{"formula": "Ga DB backed by three N atoms near the interface of SiO₂ with the polar faces of Al₀.₂₅Ga₀.₇₅N", "case": "0.6 Å into the Al0.25Ga0.75N from interface 1, the metal face, (0001), of Al0.25Ga0.75N against SiO2, total charge 0, reaction: among the atoms of Ga• + HF, a step that breaks O-H and forms O-H", "xc": "LC-ωPBE", "remark": "one path at one site in one model; the reactants have a lower arrangement; not checked against measurements", "reaction energy (final less initial state) [eV]": 0.41}
{"formula": "SiO₂ on Si₀.₇₅Ge₀.₂₅(001) strained to the silicon lattice", "case": "Si dangling bond (backed by two Si and one Ge, a model of the Pb1 centre) near the interface, 1.0 Å into the Si0.75Ge0.25 from interface 1, total charge 0, reaction: Si• + HCl → Si-Cl + H", "xc": "r²SCAN", "remark": "one path at one site in one model; not checked against measurements", "reaction energy (final less initial state) [eV]": 1.33}
{"formula": "a regular In-O bond near the interface of amorphous Al2O3 on amorphous InGaZnO4", "case": "3.3 Å into the amorphous InGaZnO4 from interface 2, total charge 0, reaction: In-O + HF → In-F + H-O", "xc": "HISS", "remark": "one path at one site in one model; the start was held apart, and is no minimum; the start is hardly a minimum; the path dips below its start; not checked against measurements", "reaction energy (final less initial state) [eV]": -0.84}
{"formula": "Si DB with Si_2O backbonding near the interface of HfO₂/SiO₂/Si(001)", "case": "0.6 Å into the Si from interface 1, the upper (001) face of Si against SiO2, total charge 0, reaction: Si• + H2S → Si-SH + H", "xc": "RPBE", "remark": "one path at one site in one model; the released atom ends up bonded, not free; not checked against measurements", "reaction energy (final less initial state) [eV]": -0.96}
{"formula": "V_O near the interface of an amorphous Al₂O₃ layer on bixbyite In₂O₃(001)", "case": "0.1 Å into the bixbyite In2O3 from interface 2, total charge 0, reaction: the O vacancy + H2 → 2 H on its cations", "xc": "RPBE", "remark": "one path at one site in one model; may include a change elsewhere in the stack; not checked against measurements", "reaction energy (final less initial state) [eV]": -0.72}
{"formula": "dangling bond on an N atom bonded to three Ga, near SiO₂/polar-GaN interfaces", "case": "0.8 Å into the GaN from interface 2, the N face, (000-1), of GaN against SiO2, total charge 0, reaction: N• + H2 → N-H + H", "xc": "r²SCAN", "remark": "one path at one site in one model; not checked against measurements", "reaction energy (final less initial state) [eV]": -0.31}
{"formula": "threefold-coordinated Si with two O and one Si neighbours and an unpaired dangling bond, near the SiO₂/Si(111) interface", "case": "1.4 Å into the amorphous SiO2 from interface 1, total charge 0, reaction: Si• + NH3 → Si-NH2 + H", "xc": "r²SCAN", "remark": "one path at one site in one model; the released atom ends up bonded, not free; an end point may not be fully relaxed; the path dips below its end; not checked against measurements", "reaction energy (final less initial state) [eV]": -0.81}
{"formula": "an O vacancy near the interface of orthorhombic HfO2(100) on amorphous SiO2", "case": "0.7 Å into the orthorhombic HfO2 from interface 1, total charge 0, reaction: among the atoms of the O vacancy + H2, a step that breaks O-Si and forms Hf-O and Hf-H", "xc": "HISS", "remark": "one path at one site in one model; the start was held apart, and is no minimum; not checked against measurements", "reaction energy (final less initial state) [eV]": -1.26}
{"formula": "threefold-coordinated Ge atom with one dangling bond and three Ge neighbours, near the interface between HfO₂ and Ge(001)", "case": "0.7 Å into the Ge from interface 2, the lower (001) face of Ge against HfO2, total charge 0, reaction: Ge• + H2 → Ge-H + H", "xc": "LC-ωPBE", "remark": "one path at one site in one model; the released atom ends up bonded, not free; an end point may not be fully relaxed; may include a change elsewhere in the stack; the path dips below its start; not checked against measurements", "reaction energy (final less initial state) [eV]": 0.08}
{"formula": "C dangling bond with three Si back bonds near the interface of SiO₂ on 4H-SiC{0001} polar faces", "case": "0.8 Å into the 4H-SiC from interface 2, the C face, (000-1), of 4H-SiC against SiO2, total charge 0, reaction: C-H + HF → C-F + H2", "xc": "HSE", "remark": "one path at one site in one model; not checked against measurements", "reaction energy (final less initial state) [eV]": 2.20}
{"formula": "an As dangling bond (backed by one Al, one Ga and one In) near the interface of Al2O3 on As-terminated In0.5Ga0.5As(001)", "case": "1.0 Å into the In0.5Ga0.5As from interface 2, the lower As-terminated (001) face of In0.5Ga0.5As against Al2O3, total charge 0, reaction: As-H + H2O → As-OH + H2", "xc": "HSE", "remark": "one path at one site in one model; an end point may not be fully relaxed; the path dips below its start; not checked against measurements", "reaction energy (final less initial state) [eV]": 1.16}
{"formula": "trivalent silicon defect (neighbors: 2 Ge + 1 O) near the interface of Si-lattice-matched strained Si₀.₇₅Ge₀.₂₅(001) with a HfO₂-on-SiO₂ dielectric", "case": "0.4 Å into the Si0.75Ge0.25 from interface 4, the lower (001) face of Si0.75Ge0.25 against SiO2, total charge 0, reaction: among the atoms of Si-Cl + H2O, a step that breaks Si-Cl and forms Si-O, Hf-Cl and Cl-H", "xc": "HSE", "remark": "one path at one site in one model; the reactants have a lower arrangement; not checked against measurements", "reaction energy (final less initial state) [eV]": -1.05}
{"formula": "an O vacancy near the interface of Al2O3 on Ge(001)", "case": "0.4 Å into the amorphous Al2O3 from interface 1, the upper (001) face of Ge against Al2O3, total charge 0, reaction: among the atoms of the O vacancy + H2, a step that breaks Ge-H, Ge-H and Al-O and forms Ge-H, Ge-H, Ge-O, O-Al, Al-O and Al-H", "xc": "r2SCAN+rVV10", "remark": "one path at one site in one model; not checked against measurements", "reaction energy (final less initial state) [eV]": 0.41}
{"formula": "near-interfacial oxygen vacancy in the Al₂O₃/Si(001) system", "case": "0.2 Å into the amorphous Al2O3 from interface 1, the upper (001) face of Si against Al2O3, total charge +1, reaction: H in the O vacancy → the vacancy + H on a nearby anion", "xc": "HSE", "remark": "one path at one site in one model; not checked against measurements", "reaction energy (final less initial state) [eV]": -0.01}
{"formula": "normal In-O bond near the interface of a-Al₂O₃ on a-InGaZn₄O₇", "case": "2.0 Å into the amorphous InGaZn4O7 from interface 2, total charge 0, reaction: In-O + H2O → In-OH + H-O", "xc": "HSE", "remark": "one path at one site in one model; not checked against measurements", "reaction energy (final less initial state) [eV]": 0.02}
{"formula": "dangling bond on an Al atom bonded to three N, near Si₃N₄/polar-Al₀.₂₅Ga₀.₇₅N interfaces", "case": "0.7 Å into the Al0.25Ga0.75N from interface 1, the metal face, (0001), of Al0.25Ga0.75N against Si3N4, total charge 0, reaction: Al-H + H′2 → Al-H′ + HH′", "xc": "r²SCAN", "remark": "one path at one site in one model; not checked against measurements", "reaction energy (final less initial state) [eV]": 0.00}
{"formula": "normal In-O bond near the interface of a-Al₂O₃ on a-In₃GaZn₂O₈", "case": "3.3 Å into the amorphous In3GaZn2O8 from interface 2, total charge 0, reaction: In-O + H2 → In-H + H-O", "xc": "r2SCAN+rVV10", "remark": "one path at one site in one model; the bonds that change differ from those named; an end point may not be fully relaxed; the path dips below its end; not checked against measurements", "reaction energy (final less initial state) [eV]": 0.07}
{"formula": "single O vacancy in the near-interface region of an amorphous Al₂O₃/(2̄01)-oriented β-Ga₂O₃ structure", "case": "1.1 Å into the amorphous Al2O3 from interface 1, total charge +2, reaction: H in the O vacancy + H on a nearby anion → the vacancy + H2", "xc": "HISS", "remark": "one path at one site in one model; the reactants have a lower arrangement; the products have a lower arrangement; not checked against measurements", "reaction energy (final less initial state) [eV]": 0.25}
{"formula": "intact Ge–Ge bond close to the GeO₂/Ge(001) interface", "case": "1.1 Å into the Ge from interface 1, total charge +1, reaction: Ge-H-Ge → Ge-Ge + H on a nearby anion", "xc": "HISS", "remark": "one path at one site in one model; the products have a lower arrangement; not checked against measurements", "reaction energy (final less initial state) [eV]": -0.33}
{"formula": "an N dangling bond (backed by three Ga) near the interface of Al2O3 on Al0.25Ga0.75N(0001)", "case": "1.0 Å into the Al0.25Ga0.75N from interface 2, the N face, (000-1), of Al0.25Ga0.75N against Al2O3, total charge 0, reaction: N• + H2 → N-H + H", "xc": "r2SCAN+rVV10", "remark": "one path at one site in one model; the start was held apart, and is no minimum; not checked against measurements", "reaction energy (final less initial state) [eV]": -0.53}
{"formula": "O vacancy close to the o-Hf₀.₅Zr₀.₅O₂(100)/a-SiO₂ heterointerface", "case": "0.7 Å into the orthorhombic Hf0.5Zr0.5O2 from interface 1, total charge 0, reaction: the O vacancy + H2 → 2 H on its cations", "xc": "RPBE", "remark": "one path at one site in one model; the start was held apart, and is no minimum; the H2 is bound to the site; not checked against measurements", "reaction energy (final less initial state) [eV]": -1.82}
{"formula": "Si4O5N2 on Si(001)", "case": "Si dangling bond (backed by three Si, a centre of the Pb family) near the interface, 0.9 Å into the Si from interface 1, total charge +1, reaction: among the atoms of Si-H + H in a bond of the channel, a step that breaks Si-H and Si-H and forms Si-Si and H-H", "xc": "r²SCAN", "remark": "one path at one site in one model; the end is hardly a minimum; the end differs between HSE06 and r2SCAN; a lower spin state wasn't relaxed; the same calculation in HSE06 missed its lab check", "reaction energy (final less initial state) [eV]": 1.12}
{"formula": "missing O atom near the interface of amorphous SiO₂ with amorphous InGaZnO₄, atomistic model 2", "case": "2.1 Å into the amorphous InGaZnO4 from interface 2, total charge +1, reaction: H in the O vacancy → the vacancy + H on a nearby anion", "xc": "HISS", "remark": "one path at one site in one model; an end point may not be fully relaxed; may include a change elsewhere in the stack; the path dips below its start; the reactants have a lower arrangement; the end differs between HSE06 and r2SCAN; not checked against measurements", "reaction energy (final less initial state) [eV]": -0.68}
{"formula": "S vacancy near the interface of an amorphous SiO₂ layer on a MoS₂ monolayer", "case": "1.5 Å into the monolayer MoS2 from interface 1, total charge 0, reaction: the S vacancy + H2 → 2 H on its cations", "xc": "HSE06+D3(BJ)", "remark": "one path at one site in one model; not checked against measurements", "reaction energy (final less initial state) [eV]": -0.38}
{"formula": "oxygen vacancy near the a-La₂O₃/a-SiO₂ interface", "case": "0.5 Å into the amorphous La2O3 from interface 1, total charge +2, reaction: H in the O vacancy + H on a nearby anion → the vacancy + H2", "xc": "r²SCAN", "remark": "one path at one site in one model; the end is hardly a minimum; not checked against measurements", "reaction energy (final less initial state) [eV]": 3.44}
{"formula": "As3≡Ga• dangling bond near the HfO₂/GaAs(110) interface", "case": "1.0 Å into the GaAs from interface 2, the lower (110) face of GaAs against HfO2, total charge 0, reaction: Ga• + HF → Ga-F + H", "xc": "r2SCAN+rVV10", "remark": "one path at one site in one model; the released atom ends up bonded, not free; not checked against measurements", "reaction energy (final less initial state) [eV]": -0.92}
{"formula": "Si dangling bond with two N and one O back bonds near the Si(001)/Si₂N₂O interface", "case": "3.5 Å into the amorphous Si2N2O from interface 1, total charge 0, reaction: Si• + HCl → Si-Cl + H", "xc": "HSE", "remark": "one path at one site in one model; an end point may not be fully relaxed; the path dips below its start; the products have a lower arrangement; not checked against measurements", "reaction energy (final less initial state) [eV]": 0.14}
{"formula": "an O vacancy near the interface of amorphous ZrO2 on amorphous Al2O3", "case": "1.8 Å into the amorphous ZrO2 from interface 1, total charge +1, reaction: H in the O vacancy → the vacancy + H on a nearby anion", "xc": "HISS", "remark": "one path at one site in one model; an end point may not be fully relaxed; the path dips below its start; the products have a lower arrangement; not checked against measurements", "reaction energy (final less initial state) [eV]": 3.14}
{"formula": "normal Hf-O bond near the interface of a-HfO₂ on a-In₂O₃", "case": "2.0 Å into the amorphous HfO2 from interface 1, total charge 0, reaction: Hf-O + H2 → Hf-H + H-O", "xc": "HISS", "remark": "one path at one site in one model; an end point may not be fully relaxed; the path dips below its end; the products have a lower arrangement; not checked against measurements", "reaction energy (final less initial state) [eV]": 0.66}
{"formula": "an As dangling bond (backed by two Ga and one As) near the interface of Al2O3 on As-terminated GaAs(001)", "case": "1.2 Å into the GaAs from interface 1, the upper As-terminated (001) face of GaAs against Al2O3, total charge +1, reaction: As-H + H in a bond of the channel → bare As + H2", "xc": "HSE", "remark": "one path at one site in one model; the bonds that change differ from those named; an end point may not be fully relaxed; not checked against measurements", "reaction energy (final less initial state) [eV]": 1.49}
{"formula": "a Si dangling bond (backed by three N) near the interface of Si3N4 on the polar faces of GaN", "case": "5.1 Å into the amorphous Si3N4 from interface 2, the N face, (000-1), of GaN against Si3N4, total charge 0, reaction: Si-H + H′2 → Si-H′ + HH′", "xc": "RPBE", "remark": "one path at one site in one model; not checked against measurements", "reaction energy (final less initial state) [eV]": 0.00}
{"formula": "an N dangling bond (backed by two Si) near the interface of Si3N4 on Si(001)", "case": "1.6 Å into the amorphous Si3N4 from interface 1, total charge 0, reaction: N-H + H′2 → N-H′ + HH′", "xc": "HSE", "remark": "one path at one site in one model; an end point may not be fully relaxed; not checked against measurements", "reaction energy (final less initial state) [eV]": 0.00}